Within HSE06, CuNa2Sb [Cmcm] is found to have a calculated minimum direct energy gap of 1.24 eV, a volumetric mass density of 3.86 g/cm^3 and a decomposition energy (negative if stable) of -22 meV/atom.

Within PBE, Dy3HgC [Pm-3m] (remark: 4f moments left out) is found to have a largest local moment of 0.10 μ_B, a volume magnetization μ0M of 0.06 T, an absolute value of the spin polarization at EF of 29 % and an energy by which FM order is favored over the best competing order of 6 meV per magnetic atom.

Within r²SCAN+U, double perovskite MnNiTl2O6 is found to have a volumetric mass density of 9.34 g/cm^3 and a decomposition energy (negative if stable) of 25 meV/atom.

Be2BaN2 [I4/mcm] was studied in r2SCAN, where its volume equals 13.4 Å³ per atom.

Within r2SCAN, EuCuTeF [P4/nmm] is found to have a volume of 20.2 Å³ per atom.

Within HSE06, ScAc2LuO6 [P21/m] is found to have a calculated VBM–CBM gap of 6.05 eV.

Within r²SCAN+D4, Si3H3N2Cl7 [P1] is found to have an enthalpy of formation of -1.13 eV atom⁻¹.

Within PBE, RhGdS2 [P4/mmm] is found to have a magnetic moment of 0.00 μB/atom.

Al2Ni2Mg3O8 [C2/m] was studied in PBEsol, where its calculated minimum direct energy gap equals 1.13 eV.

pyr-FeF3 was studied in r²SCAN+U+rVV10, where its magnetic moment equals 0.00 μB/atom.

PuSr3N4 [Fmm2] was studied in r2SCAN, where its magnetic moment equals 0.25 μB/atom.

Within r2SCAN, TaRb2SbO6 [P-6m2] is found to have a volume of 14.7 Å³ per atom.

CoThB4 [P4/mmm] was studied in r2SCAN, where its enthalpy of formation equals -0.63 eV atom⁻¹.

Within PBE, Lu2TeO6 [P21212] is found to have a magnetic moment of 0.00 μB/atom.

ZrTe3 [P21/m] was studied in r²SCAN+D4, where its volumetric mass density equals 6.58 g/cm^3, its decomposition energy (negative if stable) equals -10 meV/atom and its DOS at the Fermi level equals 0.30 per eV per atom. In experiments on it, the density is 6970 kg/m³.

Within r2SCAN, Hg2Li6S5 [Fmm2] is found to have a volumetric mass density of 3.62 g/cm^3 and an atomization energy per atom of 3.03 eV atom⁻¹.